{"formula": "TaFe4In", "sg": "F-43m", "case": "neutral N interstitial, 24-atom cell, from the pure elements", "xc": "DFT-r2SCAN", "remark": "doubtful", "formation enthalpy [eV]": 0.78}
{"formula": "thallium aluminum molybdate", "sg": "#164", "case": "Arᵢ⁰, 36-atom supercell, elemental reference states", "xc": "DFT-PBEsol", "formation enthalpy [eV]": 0.96}
{"formula": "Sc₄SbS₂", "sg": "#11", "case": "V_Sb⁰, 28-atom supercell, elemental reference states", "xc": "MS-PBEl", "remark": "doubtful: it includes the strain energy of another functional's geometry", "formation enthalpy [eV]": 3.10}
{"formula": "Ba₃Ti₂PbO₉", "sg": "#38", "case": "Pb_Ba⁰ (site 1 of 2), 30-atom supercell, elemental reference states", "xc": "DFT-HSE06", "remark": "doubtful: it includes the strain energy of another functional's geometry", "formation enthalpy [eV]": 4.47}
{"formula": "Cs₂SnHgBr₆", "sg": "#225", "case": "V_Sn⁰, 40-atom supercell, elemental reference states", "xc": "DFT-PBEsol", "remark": "doubtful", "formation enthalpy [eV]": 1.27}
{"formula": "K₄H₃F", "sg": "#221", "case": "V_F⁰, 32-atom supercell, elemental reference states", "xc": "DFT-r2SCAN", "formation enthalpy [eV]": 6.36}
{"formula": "D022 WNi₃", "case": "V_W⁰, 36-atom supercell, W-rich conditions", "xc": "BEEF-vdW", "remark": "doubtful: it includes the strain energy of another functional's geometry", "formation enthalpy [eV]": 0.67}
{"formula": "Zn7S4Te3", "sg": "R3m", "case": "neutral Cu interstitial, 42-atom cell, from the pure elements", "xc": "DFT (LDA)", "remark": "doubtful: it includes the strain energy of another functional's geometry", "formation enthalpy [eV]": 2.09}
{"formula": "BaMg2AgGa", "sg": "I4mm", "case": "neutral Ba vacancy, 25-atom cell, from the pure elements", "xc": "r2SCAN+D3(BJ)-ATM", "formation enthalpy [eV]": 2.97}
{"formula": "YbMnSb2", "sg": "P4/nmm", "case": "neutral Mn vacancy, 32-atom cell, from the pure elements", "xc": "DFT-PBEsol", "remark": "doubtful", "formation enthalpy [eV]": 0.11}
{"formula": "SrMgCu₂", "sg": "#194", "case": "V_Cu⁰, 32-atom supercell, elemental reference states", "xc": "DFT-r2SCAN", "remark": "doubtful", "formation enthalpy [eV]": 0.48}
{"formula": "TaTiMo₂Al₁₂", "sg": "#139", "case": "V_Mo⁰, 32-atom supercell, elemental reference states", "xc": "r2SCAN+rVV10", "remark": "doubtful: it includes the strain energy of another functional's geometry", "formation enthalpy [eV]": 1.75}
{"formula": "Sb₄Se₃", "sg": "#166", "case": "Sbᵢ⁰, 28-atom supercell, Sb-rich conditions", "xc": "OFR2", "remark": "doubtful: it includes the strain energy of another functional's geometry", "formation enthalpy [eV]": 2.01}
{"formula": "In₃Ga₅P₂As₆", "sg": "#1", "case": "As_P⁰ (site 1 of 2), 32-atom supercell, elemental reference states", "xc": "DFT-r2SCAN", "formation enthalpy [eV]": 0.07}
{"formula": "InSb₂O₄Br", "sg": "#123", "case": "V_Br⁰, 32-atom supercell, elemental reference states", "xc": "DFT-PBEsol", "formation enthalpy [eV]": 2.61}
{"formula": "V₂Fe₃Pt₃", "sg": "#47", "case": "neutral vanadium-on-Fe antisite (site 1 of 3), 32-atom supercell, elemental reference states", "xc": "DFT-r2SCAN", "remark": "doubtful", "formation enthalpy [eV]": 0.39}